First-principles data

Compound & Space group & Case & Functional & Result \\
\hline
B2 PtAl & - & (110) slab, film thickness 10.9 Å & SevenNet-l3i5 (machine-learned potential) & surface energy 0.85 J/m² \\
rhombohedral Al5P3As2 & R3m & (11-20) slab, film thickness 5.9 Å & HSE06 & electron affinity 4.93 eV \\